Simulation summary

RuNi in R3̄m
functional: SevenNet-0 (machine-learned potential)
E_f: 0.17 eV atom⁻¹

TiSnS₄ in P2/m
functional: LDA
remark: doubtful: it includes the strain energy of another functional's geometry
E_f: -0.91 eV atom⁻¹

TiRu₂Cu in P4/mmm
functional: PBE
remark: doubtful: it includes the strain energy of another functional's geometry
E_f: -0.12 eV atom⁻¹

Li₃Cl₂Br in P3m1
functional: r2SCAN
remark: doubtful: it includes the strain energy of another functional's geometry
E_f: -1.98 eV atom⁻¹

SnGeBi₂Sb₂Te₈ in C2/m
functional: PBEsol
E_f: -0.04 eV atom⁻¹

Zr₄Ti₂NbMoSi₈ in Cm
functional: PBEsol
remark: doubtful: it includes the strain energy of another functional's geometry
E_f: -0.80 eV atom⁻¹

AlSe in C2/m, sheet, 1 layer
functional: PBEsol+D3(BJ)
remark: doubtful: it includes the strain energy of another functional's geometry
E_f: -0.44 eV atom⁻¹

InGa₂P₂As in Imm2
functional: PBE
E_f: -0.33 eV atom⁻¹

ordered Cs₀.₇₅K₀.₂₅Cl in Im3̄m
functional: LDA
E_f: -2.14 eV atom⁻¹

ScInGa2O6 in P-3m1
functional: PBEsol
E_f: -2.30 eV atom⁻¹

Ba₂SrNb₃O₉ in P3̄m1
functional: LDA
remark: doubtful: it includes the strain energy of another functional's geometry
E_f: -3.19 eV atom⁻¹

NaLi2Bi3S6 in C2/m
functional: PBE
E_f: -0.75 eV atom⁻¹

ordered Sc₀.₆Ga₀.₄N in C2/m
functional: r2SCAN
remark: doubtful: it includes the strain energy of another functional's geometry
E_f: -1.33 eV atom⁻¹

Hf₂Ni₈As₃P in Amm2
functional: PET-OMat-S (machine-learned potential)
E_f: -0.56 eV atom⁻¹

Li₃MgAg₄ in Im3̄m
functional: PET-OMat-S (machine-learned potential)
E_f: -0.24 eV atom⁻¹

ordered Sc₀.₅In₀.₅N in R3̄m
functional: LDA
remark: doubtful: it includes the strain energy of another functional's geometry
E_f: -1.34 eV atom⁻¹

Pt₃In₅Ga in I4̄m2
functional: PBE
E_f: -0.47 eV atom⁻¹

PbGe₃STeSe₂ in Pm
functional: PET-OMat-S (machine-learned potential)
remark: doubtful: it includes the strain energy of another functional's geometry
E_f: -0.24 eV atom⁻¹

La₄N₃F₃ in P2/m
functional: PET-MAD-S 1.6 (machine-learned potential)
E_f: -2.78 eV atom⁻¹

CsPbBrCl₂ perovskite in P4/mmm
functional: PBE
remark: doubtful: it includes the strain energy of another functional's geometry
E_f: -1.51 eV atom⁻¹

AuCu₃Sn₄ in P3̄m1
functional: MACE-MPA-0 (machine-learned potential)
E_f: -0.07 eV atom⁻¹

YGa₂Sc₉N₁₂ in C2/m
functional: PBEsol
remark: doubtful: it includes the strain energy of another functional's geometry
E_f: -1.70 eV atom⁻¹

Cr₂MoS₆ in C2/m, isolated sheet, 1 layer
functional: PBE+D3(BJ)
E_f: -0.63 eV atom⁻¹

LaY₃O₆ in P3m1
functional: r2SCAN
E_f: -3.77 eV atom⁻¹